Calculated properties

[sX-LDA] HfNH (110) surface in F-43m, no. 216, 7.0 Å film: EA = 2.74 eV